Computed values

crystal  space group  case  theory  remark  overall reaction energy per atom removed [eV]
MgCl2 bulk  R-3m  etch reaction MgCl2(s) + HBr(g) → MgClBr(g) + HCl(g)  RPBE//r2SCAN+rVV10  only r2SCAN+rVV10 has a lab check's verdict  1.44
GaF3(01-12) at its fivefold site  -  reaction Ga* + 3 F* + 3 Hhfac(g) → Ga vacancy + Ga(hfac)3(g) + 3 HF(g) at a top Ga atom (originally bonded to 5 F), 2.01 nm² cell  HSE06-D3(BJ)//r2SCAN+rVV10  r2SCAN+rVV10 missed its lab check on which materials etch  2.81
fluorinated α-Al2O3(0001), θ(F) = 10.2 nm⁻²  -  reaction Al* + 3 F* + HNMe2(g) → Al vacancy + AlF2(NMe2)(g) + HF(g) at a top Al atom (originally bonded to 3 F and 3 O), in a rebuilt form of the surface, 1.37 nm² cell  r2SCAN+rVV10  this method missed its lab check on which materials etch; the starting site has a lower form; the surface has many rebuilt forms, and lower ones may exist  5.62
non-crystalline AlOF  -  reaction Al* + 3 F* + 2 Zn(C2H5)2(g) → Al vacancy + AlF(C2H5)2(g) + 2 ZnF(C2H5)(g) at a top Al atom (originally bonded to 4 F and 2 O), in a rebuilt form of the surface, 1.39 nm² cell  ωB97M-V//r2SCAN+rVV10  r2SCAN+rVV10 missed its lab check on which materials etch; one site of one small amorphous model  6.75
surface-chlorinated monoclinic HfO2(-111) (Cl coverage: 9.2 atoms/nm²)  -  reaction Hf* + 4 Cl* + 2 C2H6(g) → Hf vacancy + HfCl2(C2H5)2(g) + 2 HCl(g) at a top Hf atom (originally bonded to 4 O and 3 Cl), 1.31 nm² cell  r2SCAN+rVV10  this method missed its lab check on which materials etch; includes the strain of a crowded layer; may include a rearrangement of the surface  5.95
(10-10) surface of fluorinated wurtzite-type ZnO, 11.9 F atoms/nm²  -  reaction Zn* + 2 F* + 2 HI(g) → Zn vacancy + ZnI2(g) + 2 HF(g) at a top Zn atom (originally bonded to 4 F and 1 O), 1.34 nm² cell  HSE06-D3(BJ)//r2SCAN+rVV10  r2SCAN+rVV10 missed its lab check on which materials etch; the surface is metastable, as it has a lower form  0.54
CoCl2 bulk  R-3m  etch reaction CoCl2(s) + 2 HBr(g) → CoBr2(g) + 2 HCl(g)  rev-vdW-DF2//r2SCAN+rVV10  only r2SCAN+rVV10 has a lab check's verdict  1.62
fluorinated (010)-oriented beta-phase Ga2O3, fluorine areal density 11.6×10¹⁴ cm⁻²  -  reaction Ga* + 3 F* + HCOOH(g) → Ga vacancy + GaF2(HCOO)(g) + HF(g) at a top Ga atom (originally bonded to 3 F and 2 O), 1.37 nm² cell  ωB97M-V//r2SCAN+rVV10  r2SCAN+rVV10 missed its lab check on which materials etch; the surface is metastable, as it has a lower form  4.46
InF3(01-12)  -  reaction In* + 3 F* + 2 PMe3(g) → In vacancy + InF3(PMe3)2(g) at a top In atom (originally bonded to 6 F), 1.17 nm² cell  rev-vdW-DF2//r2SCAN+rVV10  not checked against measurements  1.76
pristine MnO(100) surface  -  reaction Mn* + 2 Hacac(g) → Mn vacancy holding 2 H + Mn(acac)2(g) at a top Mn atom (originally bonded to 5 O), 1.35 nm² cell  r2SCAN+rVV10  this method missed its lab check on which materials etch  -0.25
bulk HfF4  C2/c  etch reaction HfF4(s) + 3 HI(g) → HfFI3(g) + 3 HF(g)  HSE06-D3(BJ)//r2SCAN+rVV10  only r2SCAN+rVV10 has a lab check's verdict  3.03
α-AlF3(01-12) at its sixfold site  -  reaction Al* + 3 F* + 2 Hdmae(g) → Al vacancy + AlF(dmae)2(g) + 2 HF(g) (dmae = 2-dimethylaminoethoxide) at a top Al atom (originally bonded to 6 F), 1.92 nm² cell  ωB97M-V//r2SCAN+rVV10  r2SCAN+rVV10 missed its lab check on which materials etch  4.43